Simulation summary

4H-silicon carbide, silicon-site erbium (ErSi), 4H structure, k site of the Si sublattice, defect charge -1 | r2SCAN + T-matrix (remark: not checked against measurements; the defect's scattering is probably a little low; a charged defect's resonance can depend on the cell's size) | lowest phonon scattering resonance frequency (sharp or broad) from phase-shift analysis 3.0 THz
(101)-oriented alpha-cristobalite SiO2 with a silanol number of 4.9 OH/nm2 (all single silanols), reaction Y-O-H* + Zr(NMe2)4 → Y-O-Zr(NMe2)3* + HNMe2 (next cycle's ligand exchange; following O-H* + YCp3 → O-Y(C5H5)2* + CpH and then O-Y(C5H5)2* + H2O → O-Y(C5H5)(OH)* + CpH and then O-Y(C5H5)(OH)* + H2O → O-Y(OH)2* + CpH; the grafted Y is bonded to three O and one OH of the surface), 1.63 nm² supercell | r2SCAN+rVV10 (remark: a surface group had already gained or lost an atom, unlike in the equation; the starting fragment isn't quite the equation's) | final-state Zr–O bond length (new bond) 1.87 angstrom
ordered Hf0.5Zr0.5O2 (Pc), hafnium-site scandium adjacent to hafnium-site silicon (ScHf–SiHf), polar orthorhombic phase, Hf and Zr in alternate (001) planes, charge -1, atom: O with 2 Zr at 2.05 to 2.15 Å, 1 Sc at 2.06 Å and 1 Si at 2.66 Å, 2.1 Å from the defect | r2SCAN ΔSCF (remark: such values missed their lab check) | ΔE_B(O 1s) relative to the same site in the perfect lattice -0.93 eV | O 1s core-level binding energy shift relative to the average over O sites in the perfect crystal -0.72 eV | O 1s initial-state CLS vs. the equivalent site in defect-free bulk -0.79 eV | final-state relaxation contribution to the O 1s BE shift from the perfect-lattice value at the same site -0.14 eV
bixbyite indium sesquioxide (Ia-3), indium-site zinc adjacent to an indium vacancy (ZnIn–VIn), first In site 6-coordinate by O, mean 2.18 Å, second In site 6-coordinate by O, mean 2.19 Å, spin-only moments 2 μB (charge 0) and 1 μB (charge -1) | DD-r2SCAN (remark: the carrier changes its orbital on the way; from an extrapolated curve; such barriers missed their lab check, and real ones can be far lower) | classical barrier to electron trapping by the defect in charge state 0, from configuration-coordinate curves 0.03 eV | electron capture barrier from Marcus theory (initial charge state 0) 0.01 eV
Al5Mo (R-3c), nitrogen interstitial adjacent to a molybdenum vacancy (N_i–V_Mo) | r2SCAN + defect scattering theory (remark: not checked against measurements; probably only metastable against splitting into two defects) | orientationally averaged specific residual resistivity (dilute limit) 85.4 μΩ cm per at.% | a-axis residual resistivity per atomic percent in the dilute limit 89.1 μΩ cm per at.% | residual resistivity increase per at.% of defects along [001], dilute limit 78.0 μΩ cm per at.%
clean W(110), C atom (in C10H10Hf; bonded to H and 2 C, and to 2 W of the surface; one of 2 alike) of reacted HfCp2Me2 (split into C10H10Hf (on W) and 2 × CH3 (on W)), coverage = 0.88/nm2 | PBEsol ΔSCF on r2SCAN+rVV10 geometries (remark: not checked against measurements; other products may be lower) | core-level C 1s binding-energy shift (relative to C bonded to H, 2 C and Hf in gaseous HfCp2Me2, after adding the adsorbate-free surface's work function) -0.63 eV
H-terminated InN(0001) apart from the reaction site, reaction H2(g) + Cl* → H* + HCl(g) (exchange with a surface group; the molecule's H atom bonds to the surface group's Cl atom, and the rest of the molecule stays on the surface) at a surface In atom, 0.75 ML H coverage, H on an adjacent In, 1.30 nm² surface cell | r2SCAN+rVV10 (remark: not checked against measurements) | ΔE_ads before reaction (negative if bound) -0.20 eV | energy change on going from the separated reactants to the separated products 1.38 eV
cuprous iodide (F-43m), pure shear stress on the (111) plane in the [1-10] direction | r2SCAN meta-GGA | separation of the copper–iodine neighbours most extended by the load when sheared to 38.5% strain 2.729 angstrom | separation of the copper–iodine neighbours most extended by the load when sheared to 42% strain 2.772 angstrom | separation of the copper–iodine neighbours most extended by the load when sheared to 43.8% strain 2.786 angstrom
carbon interstitial close to the SiO2/Si3N4 interface, 1.3 Å into the amorphous SiO2 from interface 2, bonded to 1 N + 1 O + 1 Si at charge +2, bonded to 1 O + 2 Si at charge -2, Fermi level at the VBM of amorphous Si3N4, against graphite | r2SCAN meta-GGA (remark: one site in one model; the defect moves or rebonds away from this site; not checked against measurements) | ΔE_f, charge state 0 2.69 eV
hydroxylated monoclinic HfO2(-111), with 2.3 terminal OH and 2.3 bridging OH per nm², band of the Hf-O stretch of OH bonded to Hf (one mode per cell) at the reacting site before the step O-H* + O-MoO2Cl* → (O)2MoO2* + HCl (earlier: MoO2Cl2 binds at O-H and loses Cl as HCl), 1.3 nm² cell | r2SCAN+rVV10 (remark: such values missed their lab check in r2SCAN+rVV10; other bonds also changed, which the equation doesn't show) | harmonic vibrational wavenumber ν̃ 543 cm-1 | harmonic freq. (deuterated, H → D) 546 cm-1
monoclinic zirconium oxide (P21/c), silicon interstitial (Si_i), atoms exchanged with reservoirs of the pure elements | HSE06 hybrid DFT (remark: a lower state may be missing; not checked against measurements) | formation energy with the Fermi level at midgap -0.45 eV
InAl3P4 (P-43m), Pd on Al's site, an ordered alloy | HSE06 hybrid DFT (remark: less sure for a partly filled d or f shell; the host's gap may be too narrow) | (+/0) defect level above the top of the valence band 0.53 eV | (+/0) defect level below the bottom of the conduction band 1.88 eV | (0/-) defect level above the top of the valence band 1.03 eV | (0/-) defect level below the bottom of the conduction band 1.37 eV | (-/2-) defect level above the top of the valence band 1.83 eV | (-/2-) defect level below the bottom of the conduction band 0.57 eV